Calculated properties

formula & space group & system & method & remark & result \\
\hline
Cs2AgF4 & I4/mmm & (001) surface, 7.4 Å film & GGA-PBE & - & mean distance to the closest neighbouring atom 2.474 Å; slab thickness between the outermost nuclei 4.364 Å; shortest interatomic distance 2.182 Å \\
(11-20)-oriented trigonal In3P2As surface & P3m1, no. 156 & 6.4 Å film & GGA-PBE & - & mean distance to the closest neighbouring atom 2.575 Å; slab thickness between the outermost nuclei 4.918 Å; shortest interatomic distance 2.537 Å \\
ScNbSiGe & Pmc21 & (010) surface, 15.5 Å film & GGA-PBEsol & - & mean distance to the closest neighbouring atom 2.562 Å; slab thickness between the outermost nuclei 14.71 Å; shortest interatomic distance 2.478 Å \\
(100)-oriented tetragonal InGaTe5 surface & I-4, no. 82 & 11.9 Å film & GGA-PBEsol & - & mean distance to the closest neighbouring atom 2.692 Å; slab thickness between the outermost nuclei 10.78 Å; shortest interatomic distance 2.582 Å \\
trigonal TiSSe & P3m1, no. 156 & nanosheet, 1 layer & PBE+D3(BJ) & - & mean distance to the closest neighbouring atom 2.454 Å; thickness excluding van der Waals radii 2.996 Å; length of lattice vector a 3.424 Å \\
(110)-oriented monoclinic ordered W0.5Mo0.5Si2 surface & C2/m, no. 12 & 8.9 Å film & GGA-PBE & - & mean distance to the closest neighbouring atom 2.556 Å; slab thickness between the outermost nuclei 7.691 Å; shortest interatomic distance 2.527 Å \\
(100)-oriented tetragonal SrPbZrTiO6 surface & I-4, no. 82 & 5.7 Å film & GGA-PBE & - & mean distance to the closest neighbouring atom 1.998 Å; slab thickness between the outermost nuclei 4.628 Å; shortest interatomic distance 1.748 Å \\
monoclinic WSSe & Cm, no. 8 & nanosheet, 1 layer & r2SCAN+D3(BJ) & - & mean distance to the closest neighbouring atom 2.452 Å; thickness excluding van der Waals radii 3.455 Å; length of lattice vector a 3.237 Å; unit-cell edge length b 28.00 Å \\
(110)-oriented tetragonal RuFe2Ni surface & P4/mmm, no. 123 & 4.2 Å film & GGA-PBEsol & doubtful: the cells may differ in a second way, such as a distortion that only some of them made, so their differences needn't come from the stated change & mean distance to the closest neighbouring atom 2.428 Å; slab thickness between the outermost nuclei 2.429 Å; shortest interatomic distance 2.416 Å \\
(0001)-oriented rhombohedral ordered W0.25Mo0.75 surface & R-3m, no. 166 & 4.6 Å film & GGA-PBE & - & mean distance to the closest neighbouring atom 2.479 Å; slab thickness between the outermost nuclei 3.158 Å; shortest interatomic distance 2.417 Å \\
(100)-oriented tetragonal potassium aluminum tetrafluoride surface & I-4m2, no. 119 & 18.3 Å film & GGA-PBE & - & mean distance to the closest neighbouring atom 1.888 Å; slab thickness between the outermost nuclei 17.55 Å \\
TiW & Cmmm & (010) surface, 11.3 Å film & GGA-PBEsol & - & mean distance to the closest neighbouring atom 2.679 Å; slab thickness between the outermost nuclei 9.075 Å; shortest interatomic distance 2.624 Å \\
(11-20)-oriented trigonal Ge6SiC surface & P3m1, no. 156 & 7.6 Å film & GGA-PBEsol & - & mean distance to the closest neighbouring atom 2.233 Å; slab thickness between the outermost nuclei 6.963 Å; shortest interatomic distance 1.882 Å \\
(100)-oriented monoclinic Ta2NbAl9 surface & C2/m, no. 12 & 8.5 Å film & LDA & - & mean distance to the closest neighbouring atom 2.671 Å; slab thickness between the outermost nuclei 7.355 Å; shortest interatomic distance 2.607 Å \\
(11-20)-oriented trigonal ordered Ba0.5Ca0.5Ga2P2 surface & P-3m1, no. 164 & 5.9 Å film & GGA-PBE & - & mean distance to the closest neighbouring atom 2.477 Å; slab thickness between the outermost nuclei 4.700 Å; shortest interatomic distance 2.299 Å \\
(001)-oriented rock salt titanium mononitride surface & Fm-3m, no. 225 & 10.5 Å film & GGA-PBEsol & - & mean distance to the closest neighbouring atom 2.060 Å; slab thickness between the outermost nuclei 8.537 Å; shortest interatomic distance 1.993 Å \\